Calculated properties

hydroxylated α-cristobalite SiO2(101) (single silanols, 4.9 OH/nm²), C atom (in a molecule with no bond to the surface; bonded to 3 H and S) of intact adsorbed MeSO3H, surface concentration Γ = 0.61 nm⁻²; r2SCAN on r2SCAN+rVV10 geometries; Bader charge of C (ground state): -0.21 e; Bader charge of C (with the core hole, counting its charge): -1.20 e; adsorbate's gain of Bader electrons with the core hole (which overstates the charge transfer): 0.06
bare Ru(0001), C atom (in C2H5S; bonded to 3 H and C) of the adsorbed product of the step EtSH → SEt* + H* (EtSH dissociates at a bond to H), coverage 0.99 per nm²; r2SCAN on r2SCAN+rVV10 geometries (remark: the product may have lower forms); Bader charge of C (ground state): -0.03 e; Bader charge of C (with the core hole, counting its charge): -1.11 e; adsorbate's gain of Bader electrons with the core hole (which overstates the charge transfer): 0.49